DFT results

CdInGaTe4 [P222] was studied in DFT (PBEsol) (remark: doubtful), where its total (electronic + ionic) dielectric constant equals 13.9.
BiOBr [Pnma, no. 62] (biaxial ε_∥ = +1.5%, (001) plane) was studied in DFT (r2SCAN), where its total (electronic + ionic) dielectric constant equals 28.2.
hexagonal CdS ((0001)-plane biaxial strain: +2%, cell clamped out of plane) was studied in DFT (PBEsol) (remark: doubtful), where its total (electronic + ionic) dielectric constant equals 10.3. As measured, unstrained CdS (P63mc) has a static permittivity of 9.3.
PbSO3 [P2_1/m, no. 11] was studied in DFT (PBEsol), where its total (electronic + ionic) dielectric constant equals 33.1. Experimentally, PbSO3 (phase not stated) has a static permittivity of 17.9.
Within DFT (PBE), YAgO2 [P6_3/mmc, no. 194] (biaxial ε_∥ = +2.4%, (0001) plane) is found to have a total (electronic + ionic) dielectric constant of 12.0.
Within DFT (r2SCAN), RbSbF6 [R-3, no. 148] (keeping the RbAsF6 lattice) is found to have a total (electronic + ionic) dielectric constant of 4.4.
Within DFT (PBEsol), Al6P5N [P31m, no. 157] (biaxial ε_∥ = -1.2%, (0001) plane) is found to have a total (electronic + ionic) dielectric constant of 11.3.
Within DFT (PBEsol), MgTe [P6_3mc, no. 186] (+3% axial strain in the [11-20] direction) is found to have a total (electronic + ionic) dielectric constant of 8.0. In experiments on unstrained MgTe (β, wurtzite, P63mc), the static permittivity is 6.1.